First-principles data

a single Nb adatom on Re(0001)
functional: transition-state theory on r2SCAN+rVV10
remark: this method missed its lab check on barriers
rate per path of hopping in the easiest direction (25 °C): 7.2e+08 s⁻¹
rate per path of hopping in the easiest direction (100 °C): 3.7e+09 s⁻¹
rate per path of hopping in the easiest direction (250 °C): 2.3e+10 s⁻¹
rate per path of hopping in the easiest direction (400 °C): 6.5e+10 s⁻¹

a single B adatom on Ta(100)
functional: transition-state theory on RPBE with r2SCAN+rVV10's prefactor
remark: the same calculation in r2SCAN+rVV10 missed its lab check on barriers
rate per path of hopping in the easiest direction (25 °C): 1.7e-21 s⁻¹
rate per path of hopping in the easiest direction (100 °C): 1.1e-14 s⁻¹
rate per path of hopping in the easiest direction (250 °C): 6.3e-07 s⁻¹
rate per path of hopping in the easiest direction (400 °C): 0.013 s⁻¹

a single Al adatom on Cu(100) under 1.5% of biaxial compression
functional: transition-state theory on PBEsol with r2SCAN+rVV10's prefactor
remark: not checked against measurements
rate per path of hopping in the easiest direction (25 °C): 5200 s⁻¹
rate per path of hopping in the easiest direction (100 °C): 350000 s⁻¹
rate per path of hopping in the easiest direction (250 °C): 4.2e+07 s⁻¹
rate per path of hopping in the easiest direction (400 °C): 6.1e+08 s⁻¹

single Zn adatom on clean InP(110)
functional: transition-state theory on PBEsol with r2SCAN+rVV10's prefactor
remark: the same calculation in r2SCAN+rVV10 missed its lab check on barriers; the adatom is metastable, as it's lower once it enters or rearranges the surface
rate per path of hopping in the easiest direction (25 °C): 60000 s⁻¹
rate per path of hopping in the easiest direction (100 °C): 2.1e+06 s⁻¹
rate per path of hopping in the easiest direction (250 °C): 1.2e+08 s⁻¹
rate per path of hopping in the easiest direction (400 °C): 1.2e+09 s⁻¹